First-principles data

Crystal & Case & Functional & Remark & Result \\
\hline
a-InGaZnO$_4$ model prepared by cooling at 270 K/ps & O atom (bonded to 1 In, 1 Ga and 2 Zn at 1.89 to 2.35 Å), defect-free, quenched sample 2 & r²SCAN & such values missed their lab check; a learned potential made the glass & quadrupole coupling C_Q of ¹⁷O 3.57 MHz; field-gradient asymmetry η 0.70 \\
amorphous In-Ga-Zn oxide (In:Ga:Zn = 1:3:2) & O atom (bonded to 1 In, 2 Ga and 1 Zn; 2.87 Å from the defect) at an O vacancy (charge +2; the missing O was bonded to 1 In, 1 Ga and 1 Zn; nearest metals In at 2.4 Å, Zn at 2.4 Å, Ga at 3.2 Å, Ga at 3.3 Å and In at 3.4 Å) & HSE06 on r²SCAN geometries & such values missed their lab check; a learned potential made the glass; includes a lasting rearrangement of the glass & quadrupole coupling C_Q of ¹⁷O -3.16 MHz \\
Ga-Zn-O in the amorphous phase (Ga:Zn at. ratio 5:1) & O atom (bonded to 3 Ga; 3.94 Å from the defect) at interstitial H (charge +1; as a hydroxyl; nearest metals Zn at 2.4 Å, Ga at 2.6 Å, Ga at 2.6 Å, Zn at 2.8 Å and Zn at 2.8 Å) & r²SCAN & such values missed their lab check; a learned potential made the glass & quadrupole coupling C_Q of ¹⁷O 6.19 MHz; field-gradient asymmetry η 0.39 \\